* BN (F-43m), vacancy of N next to interstitial H, charge 0, C3v symmetry, local vibrational mode: the only one, mainly a stretch of B-H: r²SCAN v = 0 → 1 transition wavenumber in this mode's one-dimensional anharmonic potential 3140 1/cm, first-overtone band position including anharmonicity 6182 1/cm, ν_anh(0→1) with D replacing H 2320 1/cm, anharmonicity-corrected H/D isotopic wavenumber ratio 1.353, relative frequency shift due to anharmonicity Δν_anh/ν_harm -2.9 %
* polar orthorhombic hafnium(IV) oxide (Pca2₁), Ti–H complex (Ti_Hf–Hᵢ), charge +2, C1 symmetry, local vibrational mode: the highest of 3, mainly a stretch of O-H: r²SCAN (remark: the neighbours' giving way would lower it by roughly 2%) v = 0 → 1 transition wavenumber in this mode's one-dimensional anharmonic potential 3344 1/cm, first-overtone band position including anharmonicity 6475 1/cm, ν_anh(0→1) with D replacing H 2473 1/cm, anharmonicity-corrected H/D isotopic wavenumber ratio 1.352, relative frequency shift due to anharmonicity Δν_anh/ν_harm -5.7 %